At the r2SCAN level, the (110) surface of RhCo (I41/amd) (5.1 Å film) shows a net magnetization of 1.60 Bohr magnetons per atom.
At the HSE06 level, the (101̄0) surface plane of Li-Tb-Bi compound Li₃TbBi₂ (P3̄m1) (8.0 Å thin film) shows a net magnetization of 1.00 Bohr magnetons per atom.
At the r2SCAN+rVV10 level, the (110) surface plane of cesium sodium chromium fluoride Cs₂NaCrF₆ (Fm3̄m) (9.2 Å thin film) shows a net magnetization of 0.30 Bohr magnetons per atom.
According to r2SCAN, the Ti-Ni-Al compound Ti₂NiAl₃ (P6₃/mmc) (remark: doubtful) has a net magnetization of 0.43 Bohr magnetons per atom.
At the PBEsol level, a (110) film of Cr-Rh compound CrRh₄ (≈13-Å-thick layer, film plane {210} in the underlying cubic frame, outermost Rh exchanged for Co) shows a net magnetization of 0.49 Bohr magnetons per atom.
According to r2SCAN, the (100) surface plane of Fe-Ni compound Fe₂Ni (Pnma) (10.0 Å thin film) has a net magnetization of 2.17 Bohr magnetons per atom.
At the HSE06 level, a (10-10) film of Co2Ni2Cu (about 8 Å thick (on the ordered crystal's own axes), with Ir for the outermost Ni) shows a net magnetization of 1.06 Bohr magnetons per atom.
According to HSE06, the (110) surface of Hf3RhCo2 (P4/mmm) (8.9 Å film) has a net magnetization of 0.26 Bohr magnetons per atom.
At the MS2 level, TaVSi (P-62m) shows a net magnetization of 0.41 Bohr magnetons per atom.
According to r2SCAN, the manganese cobalt silicide Mn₂Co₃Si (Cmmm) has a net magnetization of 1.52 Bohr magnetons per atom.
At the r2SCAN level, the Mn-Fe compound MnFe₄ (P1̄) shows a net magnetization of 1.99 Bohr magnetons per atom.
At the optPBE-vdW level, the (001) surface plane of Hf-Co-Ni compound Hf₂CoNi₆ (C2/m) (17.8 Å thin film) shows a net magnetization of 0.08 Bohr magnetons per atom.
According to r2SCAN, Ni9AgAu2C3 (P-3m1) has a net magnetization of 0.19 Bohr magnetons per atom.
According to r2SCAN, the (11-20) surface of CoCu2 (P-6m2) (3.7 Å film) has a net magnetization of 0.65 Bohr magnetons per atom.
At the PBEsol level, the Co-Ni compound Co₆Ni₅ (P1̄) shows a net magnetization of 1.17 Bohr magnetons per atom.
According to HSE06, the (112̄0) surface plane of Co-Pt-Cu compound CoPt₂Cu (R3m) (8.0 Å thin film) has a net magnetization of 0.71 Bohr magnetons per atom.
According to r2SCAN, the (11-20) surface of Co2AgAl (P-6m2) (6.7 Å film) has a net magnetization of 0.88 Bohr magnetons per atom.
According to r2SCAN, the (110) surface of BaCuMnSe3 (Cmcm) (11.4 Å film) has a net magnetization of 0.67 Bohr magnetons per atom.
At the PBEsol level, a (101) film of Co-Au compound CoAu₅ (≈11-Å-thick layer, film plane {331} in the underlying cubic frame, outermost Au exchanged for Ni) shows a net magnetization of 0.39 Bohr magnetons per atom.
According to PBEsol, a La₂Mn₂CGe₂(010) slab (C2/m) (4.1 Å thin film) has a net magnetization of 0.59 Bohr magnetons per atom.
At the BEEF-vdW level, the (001) surface plane of cobalt indium oxide Co₄InO₈ (F4̄3m) (12.2 Å thin film) shows a net magnetization of 0.08 Bohr magnetons per atom.
According to HSEsol, the (010) surface of BaMnF4 (Cmc21) (15.1 Å film) (remark: not the ground state) has a net magnetization of 0.83 Bohr magnetons per atom.
According to HSE06, the (100) surface plane of Ni-Cu compound Ni₄Cu₃ (I4/mmm) (6.2 Å thin film) has a net magnetization of 0.52 Bohr magnetons per atom.
At the PBEsol level, the (100) surface plane of Mn-Ni-Zn compound MnNi₂Zn (I4/mmm) (5.6 Å thin film) shows a net magnetization of 1.17 Bohr magnetons per atom.
According to rVV10, the niobium chromium selenide NbCr₂Se₆ (C2/m) has a net magnetization of 0.57 Bohr magnetons per atom.
According to HISS, the copper cobalt bromide Cu₂CoBr₄ (I4̄2m) has a net magnetization of 0.43 Bohr magnetons per atom.
At the HSE06 level, the (101) surface plane of Nb-Mo-Fe compound Nb₅Mo₄Fe (P4/mmm) (9.3 Å thin film) shows a net magnetization of 0.14 Bohr magnetons per atom.
At the HSE06 level, a sheet of Mg2CoBr6 (P-31m) (2 layers) shows a net magnetization of 0.33 Bohr magnetons per atom.
According to r2SCAN, a zircon-type YbVO₄(100) slab (3.5 Å thin film) has a net magnetization of 0.17 Bohr magnetons per atom.
According to PBEsol+SOC, the (100) surface plane of gadolinium scandium silicide GdScSi (I4/mmm) (8.3 Å thin film) has a net magnetization of 2.66 Bohr magnetons per atom.
At the HSEsol level, the W-Co-Pt compound W₂Co₃Pt₄ (C2/m) shows a net magnetization of 0.48 Bohr magnetons per atom.
At the PBEsol level, the strontium cobalt antimonide SrCo₂Sb₂ (I4/mmm) shows a net magnetization of 0.31 Bohr magnetons per atom.